DFT results

## Cs2TeCl4Br2 in I4/mmm, neutral Cs vacancy, 36-atom cell, from the pure elements
TPSS results
remark: doubtful: it includes the strain energy of another functional's geometry
formation energy: 4.64 eV

## SnSi$_{5}$C$_{4}$Ge$_{2}$ in Pm, neutral V$_{\mathrm{Si}}$ (site 3 of 5), 24-atom cell, from the pure elements
HSE06 hybrid DFT results
remark: doubtful: it includes the strain energy of another functional's geometry
formation energy: -1.08 eV

## Pt$_{4}$PdAu in P4/mmm, neutral V$_{\mathrm{Au}}$, 24-atom cell, from the pure elements
r2SCAN meta-GGA results
formation energy: 0.86 eV

## HfFe4Pt in F-43m, neutral Pt-on-Fe antisite, 24-atom cell, from the pure elements
r2SCAN meta-GGA results
formation energy: -0.91 eV

## brownmillerite-type Sr$_{2}$MnGaO$_{5}$, neutral Cu$_{\mathrm{i}}$, 36-atom cell, from the pure elements
optPBE-vdW results
remark: doubtful: it includes the strain energy of another functional's geometry
formation energy: 2.65 eV

## Ti2VCN2 in I4/mmm, neutral V vacancy, 30-atom cell, from the pure elements
DFT (PBEsol) results
formation energy: 4.06 eV

## Mg$_{4}$La$_{5}$Ag in P4/mmm, neutral Ag$_{\mathrm{i}}$, 40-atom cell, from the pure elements
DFT (PBEsol) results
formation energy: 0.78 eV

## Ag$_{5}$Al$_{3}$ in C2/m, neutral V$_{\mathrm{Ag}}$ (site 2 of 3), 24-atom cell, Ag-rich
DFT (PBEsol) results
formation energy: 0.75 eV

## Mg$_{3}$Y$_{3}$PtPd$_{2}$ in P31m, neutral Pt$_{\mathrm{Y}}$, 54-atom cell, from the pure elements
DFT (PBEsol) results
formation energy: 1.09 eV

## NpNi$_{2}$Si$_{2}$ in I4/mmm, neutral C$_{\mathrm{i}}$, 40-atom cell, from the pure elements
SevenNet-l3i5 (machine-learned potential) results
formation energy: 1.87 eV

## barium metatantalate in P4/mmm, neutral V$_{\mathrm{O}}$ (4-fold site), 36-atom cell, from the pure elements
HSE06 hybrid DFT results
remark: doubtful: it includes the strain energy of another functional's geometry
formation energy: 6.65 eV

## MnCo6P4 in P-6m2, neutral Co vacancy (11-fold site), 33-atom cell, from the pure elements
DFT (PBEsol) results
formation energy: 1.37 eV

## PtCuPS$_{2}$ in Cmc2$_{1}$, neutral Ar$_{\mathrm{i}}$, 30-atom cell, from the pure elements
HSE06 hybrid DFT results
remark: doubtful: it includes the strain energy of another functional's geometry
formation energy: 5.34 eV

## InGaP$_{2}$ in R-3m, neutral V$_{\mathrm{In}}$, 32-atom cell, from the pure elements
r2SCAN meta-GGA results
formation energy: 2.56 eV

## La$_{2}$Rh$_{3}$Co$_{2}$B$_{4}$ in Fmmm, neutral V$_{\mathrm{La}}$, 33-atom cell, from the pure elements
vdW-DF-cx results
remark: doubtful: it includes the strain energy of another functional's geometry
formation energy: 3.54 eV

## Ca$_{6}$ZrSe$_{8}$ in Fm-3m, neutral V$_{\mathrm{Ca}}$, 30-atom cell, from the pure elements
r2SCAN meta-GGA results
formation energy: 7.07 eV

## Y3RuAl3Sn2 in P31m, neutral Sn vacancy, 27-atom cell, from the pure elements
rev-vdW-DF2 results
remark: doubtful: it includes the strain energy of another functional's geometry
formation energy: 2.25 eV

## La$_{4}$Pt$_{3}$Zn in Pmm2, neutral V$_{\mathrm{La}}$ (next to 3 Pt and 4 Zn), 32-atom cell, from the pure elements
DFT (PBEsol) results
formation energy: 2.53 eV

## cadmium sulphide in R3m, neutral V$_{\mathrm{S}}$ (site 3 of 4), 32-atom cell, Cd-rich
HSE06 hybrid DFT results
formation energy: 1.49 eV

## La$_{2}$AgSi in P2$_{1}$/m, neutral V$_{\mathrm{Ag}}$, 32-atom cell, from the pure elements
DFT (PBEsol) results
formation energy: 0.94 eV

## SnSi$_{15}$ in Cm, neutral Sn$_{\mathrm{Si}}$ (site 4 of 15), 48-atom cell, Sn-rich
DFT-LDA results
remark: doubtful: it includes the strain energy of another functional's geometry
formation energy: 0.42 eV

## Hf$_{3}$Se$_{2}$Te$_{4}$ in P3m1, neutral Te$_{\mathrm{Se}}$ (site 2 of 2), 36-atom cell, from the pure elements
rev-vdW-DF2 results
formation energy: 0.80 eV

## TaTi$_{5}$C$_{4}$Si$_{2}$ in P-3m1, neutral V$_{\mathrm{Ti}}$ (site 3 of 3), 48-atom cell, from the pure elements
r²SCAN+SOC results
formation energy: 7.82 eV

## TaNbCN in P6$_{3}$mc, neutral Nb$_{\mathrm{Ta}}$, 32-atom cell, from the pure elements
DFT-LDA results
remark: doubtful: it includes the strain energy of another functional's geometry
formation energy: -0.01 eV